Simulation summary

Calculations on ferroelectric orthorhombic zirconium(IV) oxide ((010) in-plane biaxial strain of -1.5%) with revTPSS yield a computed energy gap of 4.02 eV. When unstrained ZrO2 (phase not stated) is measured, the band gap is 5.8 eV.
With GGA-PBEsol, we obtain for Au4Pb (I4/mmm) an average DOS within approximately ±0.2 eV of the Fermi level of 0.328 states/eV per atom.
With MVS, we obtain for Ti2CoPt2Si4 (P-3m1) an average DOS within approximately ±0.2 eV of the Fermi level of 0.579 states/eV per atom.
Calculations on CaCdPH (R-3m) (on the lattice of CaZnPH) with MACE-MPA-0+D3(BJ) (machine-learned potential) yield a C44 of 54.78 GPa, a VRH Poisson's ratio of 0.279, a longitudinal sound speed in the polycrystalline material of 5.467 km s⁻¹, an isotropic aggregate VS of 3.026 km s⁻¹ and an elastic Debye temperature θD of 396.8 K.
Calculations on PbSnS₂ (Amm2) ((001) in-plane biaxial strain of +1%) with HSE yield an electron effective mass of 0.21 m0.
Calculations on Hf7Ni6 (R-3m) (on the lattice of Ti7Ni6) with r²SCAN yield an average DOS within approximately ±0.4 eV of the Fermi level of 0.797 states/eV per atom.
Calculations on AgC2N3 (Cmcm) with HSE06+D3(BJ) (remark: doubtful: it includes the strain energy of another functional's geometry) yield an enthalpy of formation of 0.45 eV atom⁻¹.
Calculations on Co4CdIn3 (P4/mmm) with r2SCAN+rVV10 yield an enthalpy of formation of 0.28 eV atom⁻¹.
With r2SCAN+D3(BJ), we obtain for BiSnPS₆ (R3) ((0001) in-plane biaxial strain of +3%, no out-of-plane cell relaxation) a strain-induced change in total energy of 17.25 meV atom⁻¹ and a mean biaxial stress (tension positive) of 4.032 GPa.
Calculations on Pb₃Nb₂ZrO₉ (P3̄m1) with MACE-MPA-0 (machine-learned potential) (remark: without LO-TO splitting) yield a top zone-centre optical mode of 595 cm⁻¹.
Calculations on Ga₅NAs₃Sb (R3m) with PET-OMat-S (machine-learned potential) yield an enthalpy of formation of -0.10 eV atom⁻¹.
With MACE-MPA-0 (machine-learned potential), we obtain for Ti₃VNi₄ (P4/mmm) (remark: without LO-TO splitting) a top zone-centre optical mode of 272 cm⁻¹.